PET-OMat-S (machine-learned potential) gives Ti4Pt3CoSi8 in No. 6 (remark: without LO-TO splitting) a maximum zone-center phonon frequency (no LO-TO splitting) of 435 1/cm. rVV10 gives Ti2CO2 in I4/mmm (remark: without LO-TO splitting) a maximum zone-center phonon frequency (no LO-TO splitting) of 711 1/cm. CHGNet 0.3.0 (machine-learned potential) gives a 2D sheet of Ge2SSe (in-plane uniaxial ε = +2%, ⊥ shortest lattice translation, other dimensions kept constant) (remark: doubtful: it relaxed to a cell whose proportions differ from the given one's by over 8%; without LO-TO splitting) a maximum zone-center phonon frequency (no LO-TO splitting) of 233 1/cm. DFT-PBEsol predicts that ScTaO4 in P-4m2 (remark: without LO-TO splitting) has a maximum zone-center phonon frequency (no LO-TO splitting) of 678 1/cm. EAM (force field) predicts that TiW in Cmmm (remark: without LO-TO splitting) has a maximum zone-center phonon frequency (no LO-TO splitting) of 285 1/cm. PET-OMAD-S (machine-learned potential) gives In3AsSb2 in No. 44 (under biaxial strain of +0.75% in the (001) plane) (remark: without LO-TO splitting) a maximum zone-center phonon frequency (no LO-TO splitting) of 206 1/cm. DFT-PBE gives rutile TiO2 in No. 136 (under 12 GPa pressure) (remark: without LO-TO splitting) a maximum zone-center phonon frequency (no LO-TO splitting) of 831 1/cm. Experimentally, TiO2 (rutile, P42/mnm) at ambient pressure has a highest zone-centre phonon of 24.78 THz (B2g mode, Raman scattering). SevenNet-l3i5 (machine-learned potential) gives Ca2TiMnO6 in No. 123 (remark: not the ground state; without LO-TO splitting) a maximum zone-center phonon frequency (no LO-TO splitting) of 701 1/cm.